Computed values

The reaction C6H6N* + H* → aniline at a full inhibitor layer of aniline (bound by aniline + OH* → C6H6N* + H2O; 4.5 per nm²) on amorphous Al2O3 surface with an OH density of 7.2 nm⁻² (supercell area of 1.11 nm²) was studied in transition-state theory on HSE06-D3(BJ)//r²SCAN+rVV10 (remark: r2SCAN+rVV10 missed its lab check on layers' densities and losses; one patch of a glass that a learned potential made; the loss may only thin the layer; the slab has a lower form), where its log10 of the net turnover frequency in s⁻¹ at 150 °C, neglecting competing reactions equals 0.4, its log10 of the net turnover frequency in s⁻¹ at 250 °C, neglecting competing reactions equals 3.9, its log10 of the net turnover frequency in s⁻¹ at 350 °C, neglecting competing reactions equals 6.3 and its log10 of the net turnover frequency in s⁻¹ at 450 °C, neglecting competing reactions equals 8.0.

The reaction [C2H3O2]* + TiCl4 → Cl* + [C2H3O2]TiCl3 at a full inhibitor layer of acetic acid (bound by AcOH + OH* → C2H3O2* + H2O; 3.4 per nm²) on amorphous SiO2 with 4.1 OH per nm² (1.45 nm² cell, gas at 10 Pa) was studied in transition-state theory on ωB97M-V//r²SCAN+rVV10 (remark: not checked against measurements; an unconfirmed saddle; one patch of a glass that a learned potential made; the separated products may be too high; the slab has a lower form; with estimated vibrations), where its log10 of the net turnover frequency in s⁻¹ at 150 °C, neglecting competing reactions equals -6.3, its log10 of the net turnover frequency in s⁻¹ at 250 °C, neglecting competing reactions equals -5.2 and its log10 of the net turnover frequency in s⁻¹ at 350 °C, neglecting competing reactions equals -4.4.

The reaction SiMe3Cl → SiC3H9* + Cl* (SiMe3Cl = chlorotrimethylsilane) on clean (110) facet of W (in-plane cell area 1.13 nm², pressure of the gas 10 Pa) was studied in transition-state theory on optB88-vdW//r²SCAN+rVV10 (remark: r2SCAN+rVV10 missed its lab check on sticking probabilities; with estimated vibrations), where its log10 of the net turnover frequency in s⁻¹ at 150 °C, neglecting competing reactions equals 1.4, its log10 of the net turnover frequency in s⁻¹ at 250 °C, neglecting competing reactions equals 1.2, its log10 of the net turnover frequency in s⁻¹ at 350 °C, neglecting competing reactions equals 0.9 and its log10 of the net turnover frequency in s⁻¹ at 450 °C, neglecting competing reactions equals -0.6.

Within transition-state theory on r²SCAN+rVV10, the reaction RuCp2 → C10H9Ru* + H* (by C-H scission; RuCp2 = bis(cyclopentadienyl)ruthenium) at a full inhibitor layer of butylphosphonic acid (bound by BuPO3H2 → PC4H10O3* + ½ H2; 5.4 per nm²) on clean (111) facet of Cu (in-plane cell area 1.48 nm², pressure of the gas 10 Pa) (remark: not checked against measurements; a surface atom is drawn up, over an unknown barrier; an inhibitor lifts off the surface, over an unknown barrier; from a constrained structure, not a true saddle; includes a rearrangement of the surface; the final products' energy is unknown; the inhibitors move aside, over an unknown barrier; with estimated vibrations) is found to have a log10 of the net turnover frequency in s⁻¹ at 150 °C, neglecting competing reactions of -45.7, a log10 of the net turnover frequency in s⁻¹ at 250 °C, neglecting competing reactions of -36.9 and a log10 of the net turnover frequency in s⁻¹ at 350 °C, neglecting competing reactions of -30.9.

The reaction O-H* + Hf(OtBu)4 → O-Hf(OtBu)3* + tBuOH (Hf(OtBu)4 = tetrakis(tert-butoxo)hafnium) at a full inhibitor layer of butanethiol (bound by BuSH + OH* → C4H9S* + H2O; 3.3 per nm²), less one molecule per cell, on amorphous HfO2 surface with an OH density of 6.7 nm⁻² (in-plane cell area 1.19 nm², pressure of the gas 10 Pa) was studied in transition-state theory on r²SCAN+rVV10 (remark: not checked against measurements; an unconfirmed saddle; crowded by its periodic images; one patch of a glass that a learned potential made; the separated products may be too high; with estimated vibrations), where its log10 of the net turnover frequency in s⁻¹ at 150 °C, neglecting competing reactions equals 2.0, its log10 of the net turnover frequency in s⁻¹ at 250 °C, neglecting competing reactions equals 0.3 and its log10 of the net turnover frequency in s⁻¹ at 350 °C, neglecting competing reactions equals -0.8.

Within transition-state theory on r²SCAN+rVV10, the reaction [C4H7O]* + Hf(OtBu)4 → OtBu* + [C4H7O]Hf(OtBu)3* (Hf(OtBu)4 = tetrakis(tert-butoxo)hafnium) at a full inhibitor layer of butanal (bound by butanal → C4H7O* + ½ H2; 3.8 per nm²) on bare Ru(0001) (1.57 nm² cell, gas at 10 Pa) (remark: not checked against measurements; from a constrained structure, not a true saddle; the final products' energy is unknown; with estimated vibrations) is found to have a log10 of the net turnover frequency in s⁻¹ at 150 °C, neglecting competing reactions of -35.3, a log10 of the net turnover frequency in s⁻¹ at 250 °C, neglecting competing reactions of -29.6 and a log10 of the net turnover frequency in s⁻¹ at 350 °C, neglecting competing reactions of -25.6.

The reaction Hf(NEtMe)4 → HfC12H32N4* (in which the surface's N-Si bond parts; Hf(NEtMe)4 = tetrakis(ethylmethylamido)hafnium) on amorphous Si3N4 with 4.3×10¹⁴ cm⁻² NH2 and 4.3×10¹⁴ cm⁻² NH (in-plane cell area 2.33 nm², pressure of the gas 10 Pa) was studied in transition-state theory on HSE06-D3(BJ)//r²SCAN+rVV10 (remark: r2SCAN+rVV10 missed its lab check on sticking probabilities; its edge-sharing tetrahedra may be unusually reactive; one patch of a glass that a learned potential made; other bonds change too; the slab has a lower form; with estimated vibrations), where its log10 of the net turnover frequency in s⁻¹ at 150 °C, neglecting competing reactions equals -6.9, its log10 of the net turnover frequency in s⁻¹ at 250 °C, neglecting competing reactions equals -6.5, its log10 of the net turnover frequency in s⁻¹ at 350 °C, neglecting competing reactions equals -6.3 and its log10 of the net turnover frequency in s⁻¹ at 450 °C, neglecting competing reactions equals -6.1.

Within transition-state theory on rev-vdW-DF2//r²SCAN+rVV10, the reaction Ru(tmm)(CO)3 → Ru(tmm)(CO)2* + CO (Ru(tmm)(CO)3 = tricarbonyl(trimethylenemethane)ruthenium) at a full inhibitor layer of acetylacetone (enol) (bound by Hacac + OH* → C5H7O2* + H2O; 3.0 per nm²) on hydroxylated m-ZrO2(-111) with 4.5 bridging OH/nm² (in-plane cell area 1.33 nm², pressure of the gas 10 Pa) (remark: not checked against measurements; from a constrained structure, not a true saddle; the final products' energy is unknown; with estimated vibrations) is found to have a log10 of the net turnover frequency in s⁻¹ at 150 °C, neglecting competing reactions of -45.8, a log10 of the net turnover frequency in s⁻¹ at 250 °C, neglecting competing reactions of -37.2 and a log10 of the net turnover frequency in s⁻¹ at 350 °C, neglecting competing reactions of -31.4.